RPBE run on cluster of 2 Mg atoms on Ta(110), best structure from the search, no reaction with the substrate (remark: the same calculation in r2SCAN+rVV10 missed its lab check) finished: energy per atom to break the cluster up completely into isolated adatoms on the surface = -0.01 eV, binding energy of one atom to the rest of the adsorbed cluster, relative to an isolated adatom (positive if bound) = -0.03 eV, E_f/atom, referenced to the bulk metal = -0.37 eV, average energy per atom needed to remove all atoms of the cluster from the surface to vacuum as free atoms = 1.70 eV
DFT-r2SCAN run on monoclinic ZrO2 (#14), Ta_Zr-V_O associate, most favourable atomic arrangement for each defect charge (remark: not checked against measurements) finished: lowest diagonal component of the elastic dipole tensor in its principal axes, for charge state +1 and a Fermi level at the valence band edge (positive if it swells the crystal) = -8.4 eV, intermediate principal value of the elastic dipole tensor (positive = expansive) for charge state +1, Fermi level at the VBM = -6.4 eV, largest eigenvalue of the defect force-dipole tensor at charge +1, with the Fermi level at the valence band edge (positive when the defect expands the lattice) = -4.3 eV
DD-RSH-CAM run on 1T-HfS2 (#164), Ar_i center (remark: this charge state isn't settled) finished: dNN(Ar–S) at q = +2 = 2.67 Å, dNN(Ar–S) at q = 0 = 2.81 Å
DFT-r2SCAN run on amorphous In-Ga-Zn oxide (In:Ga:Zn = 4:1:1), O atom (bonded to 2 In and 2 Zn; 2.94 Å from the defect) at an O vacancy with one H 4.1 Å away (charge -1; as H on metal; the missing O was bonded to 3 In and 1 Ga; the metals nearest to the vacant site are In at 1.6 Å, In at 1.7 Å, In at 2.5 Å, In at 3.3 Å and In at 3.4 Å) (remark: not checked against measurements; a learned potential made the glass; it may ionize in a larger cell; metals trap two of the electrons, and in HSE06 such forms are almost never as stable as charge +1; without the cell's charged background, about 0.2 eV higher per unit of positive charge; with the core hole its sign may differ) finished: initial-state O 1s core-level binding energy shift relative to the O average in the defect-free film = -0.23 eV, initial-state O 1s core-level shift (CLS) from the same atom's binding energy in the pristine structure = -0.20 eV